| Compound | Space group | System | Theory | Result |
|---|---|---|---|---|
| NiAgBaP$_2$(100) surface | #119 | 6.2 Å film | DFT (LDA) | E$_{vac}$ − E$_F$ 3.53 eV |
| CdCl$_2$ (cadmium dichloride) | #166 | 2D form, 4 layers | PBE+D4 | EA 4.50 eV |